## Cd3SSeTe(11-20) surface (P3m1), 4.3 Å thick layer
revPBE results
electron affinity: 3.19 eV